Crystal, System, Method, Remark, ¹⁷O quadrupolar coupling constant C_Q [MHz], Electric-field-gradient (EFG) asymmetry η
a-In–Ga–Zn–O with cation ratio In:Ga:Zn = 1:3:2, "O atom (bonded to 3 In and 1 Zn; 3.12 Å from the defect) at an O vacancy (charge +2; the missing O was bonded to 1 In and 2 Ga; nearest metals Ga at 2.2 Å, In at 2.6 Å, Ga at 3.0 Å, Zn at 3.4 Å and In at 3.5 Å)", r²SCAN, "such values missed their lab check; a learned potential made the glass; includes a lasting rearrangement of the glass; the sign means little, as η is near 1", -2.77, 0.93
amorphous InGaZnO4 with a low mass density of 5.53 g cm⁻³, "O atom (bonded to 2 In, 1 Ga and 1 Zn; 3.93 Å from the defect) at an O vacancy holding one H (charge -1; as H on metal; the missing O was bonded to 2 In and 1 Zn; nearest metals Zn at 1.7 Å, In at 1.7 Å, In at 2.3 Å, Zn at 3.2 Å and In at 3.3 Å)", r²SCAN, "such values missed their lab check; a learned potential made the glass; metals trap two of the electrons, and in HSE06 such forms are almost never as stable as charge +1", 1.42, 0.43